First-principles data

| Formula | System | Theory | Remark | Zinc-67 quadrupolar coupling C_Q [MHz] |
|---|---|---|---|---|
| InGaZnO4 in the amorphous state | Zn atom (bonded to 4 O; 3.93 Å from the defect) at interstitial H (charge -1; as H on metal; nearest metals Zn at 1.8 Å, In at 1.8 Å, In at 2.6 Å, In at 3.2 Å and Ga at 3.3 Å) | HSE06 on r2SCAN geometries | such values missed their lab check; a learned potential made the glass; usually not the lowest form at this charge; includes a lasting rearrangement of the glass | -14.6 |